First-principles data

| formula | symmetry | theory | remark | result |
|---|---|---|---|---|
| vacancy-ordered double perovskite cesium zirconium bromide | Fm-3m | DFT (PBEsol) | doubtful | orientationally averaged effective hole mass (harmonic average) 1.214 m₀ |
| CdGeIn4O8 | R3m | rMS-RPBEl | - | orientationally averaged effective hole mass (harmonic average) 1.594 m₀ |
| Rb2AgZrOF5 | I4mm | AM05 | - | orientationally averaged effective hole mass (harmonic average) 1.657 m₀ |
| Cs3Rb2AuSb2 | R-3m | rev-vdW-DF2 | - | orientationally averaged effective hole mass (harmonic average) 0.924 m₀ |
| CsSrP | P4/nmm | DFT (PBEsol) | - | orientationally averaged effective hole mass (harmonic average) 0.955 m₀; G_Hill 8.85 GPa; E_Hill 23.22 GPa; single-crystal elastic constant C11 39.38 GPa; single-crystal elastic constant C12 6.40 GPa |
| NaAgS | Cmme | DFT (r2SCAN) | - | orientationally averaged effective hole mass (harmonic average) 0.785 m₀; G_Hill 8.26 GPa; E_Hill 22.80 GPa; Poisson's ratio (Voigt–Reuss–Hill average) 0.380; longitudinal acoustic velocity (polycrystalline average) 3.367 km/s |
| CuGa4AlTe8 | P-42m | DFT (r2SCAN) | doubtful | orientationally averaged effective hole mass (harmonic average) 0.790 m₀ |
| TlSnGaF6 | P3 | WC | - | orientationally averaged effective hole mass (harmonic average) 2.931 m₀ |
| indium phosphate | C2221 | N12 | doubtful: it relaxed to a cell whose proportions differ from the given one's by over 8% | orientationally averaged effective hole mass (harmonic average) 6.725 m₀; structural energy difference relative to the I41/amd form 4.28 meV per atom |
| TlS3Cl | R3m | TM | doubtful | orientationally averaged effective hole mass (harmonic average) 3.428 m₀ |
| Mg3PI3 | Pm | GLLB-SC | doubtful | orientationally averaged effective hole mass (harmonic average) 0.793 m₀ |
| BeCdZn2O4 | R3m | DFT (PBEsol) | - | orientationally averaged effective hole mass (harmonic average) 0.490 m₀ |
| GaAl4Sb5 | R3m | DFT (PBEsol) | - | orientationally averaged effective hole mass (harmonic average) 0.131 m₀; G_Hill 29.45 GPa; E_Hill 74.62 GPa; single-crystal elastic constant C11 97.80 GPa; single-crystal elastic constant C12 33.94 GPa |
| Sr2SbCl | R-3m | DFT (PBEsol) | - | orientationally averaged effective hole mass (harmonic average) 0.430 m₀; G_Hill 13.55 GPa; E_Hill 34.41 GPa; single-crystal elastic constant C11 49.99 GPa; single-crystal elastic constant C12 20.97 GPa |
| zinc hexafluorotitanate | Fm-3m | DFT (PBEsol) | doubtful | orientationally averaged effective hole mass (harmonic average) 1.188 m₀ |
| BaMgSe2 | P63/mmc | DFT-LDA | - | orientationally averaged effective hole mass (harmonic average) 0.309 m₀ |
| Li2Na2HfTe4 | C222 | DFT (PBEsol) | doubtful | orientationally averaged effective hole mass (harmonic average) 3.339 m₀ |
| calcium selenogallate | P-42m | DFT-LDA | doubtful | orientationally averaged effective hole mass (harmonic average) 1.133 m₀ |
| Cu2CdI4 | I-42m | DFT-LDA | - | orientationally averaged effective hole mass (harmonic average) 0.457 m₀; G_Hill 11.22 GPa; E_Hill 29.42 GPa; single-crystal elastic constant C11 37.80 GPa; single-crystal elastic constant C12 25.29 GPa |
| Cd3ZnSe2Te2 | P3m1 | GLLB-SC | - | orientationally averaged effective hole mass (harmonic average) 0.261 m₀ |
| BaSr3CaO5 | Cm | HSEsol+SOC | doubtful | orientationally averaged effective hole mass (harmonic average) 0.847 m₀ |
| CdMg5S4Te2 | P3m1 | SCAN | - | orientationally averaged effective hole mass (harmonic average) 0.516 m₀ |
| Ba4Bi3SbO10 | P1 | hybrid DFT (HSE06) | - | orientationally averaged effective hole mass (harmonic average) 1.588 m₀; G_Hill 22.97 GPa; E_Hill 58.20 GPa; highest Gamma-point phonon wavenumber of the calculated cell 659.1 cm-1; enthalpy of mixing ΔH_mix from the P21/c end members Ba2Bi2O5 and Ba2Sb2O5 -6.577 meV per atom; Poisson's ratio (Voigt–Reuss–Hill average) 0.267 |
| AgCdIrH6 | F-43m | DFT (PBEsol) | - | orientationally averaged effective hole mass (harmonic average) 0.841 m₀; G_Hill 4.93 GPa; E_Hill 14.51 GPa; single-crystal elastic constant C11 100.8 GPa; single-crystal elastic constant C12 75.42 GPa |
| SiGeS4 | I41/a | DFT-LDA | - | orientationally averaged effective hole mass (harmonic average) 0.909 m₀; highest Gamma-point phonon wavenumber of the calculated cell 587.6 cm-1; enthalpy of mixing ΔH_mix from the P42/nmc end members GeS2 and SiS2 -4.056 meV per atom |
| GaAsSiS | P3m1 | DFT-LDA | - | orientationally averaged effective hole mass (harmonic average) 0.271 m₀ |
| LuScIn2N4 | R-3m | SCAN+rVV10 | - | orientationally averaged effective hole mass (harmonic average) 0.411 m₀ |
| KPS2 | P-3m1 | DFT (r2SCAN) | - | orientationally averaged effective hole mass (harmonic average) 0.790 m₀; median optical transition energy 3.439 eV |
| potassium hexafluorotantalate | R-3m | EV93 | - | orientationally averaged effective hole mass (harmonic average) 3.729 m₀ |
| Rb2TlKH4 | Cmmm | WC | - | orientationally averaged effective hole mass (harmonic average) 0.966 m₀ |
| CdHgZnS3 | P3m1 | DFT (r2SCAN) | - | orientationally averaged effective hole mass (harmonic average) 0.290 m₀ |
| NaRhTe2 | P-3m1 | TASK | - | orientationally averaged effective hole mass (harmonic average) 0.678 m₀ |